Simulation summary

trigonal La2ScLuO6 [P3m1] / PBE / computed E_g^dir: 3.673 eV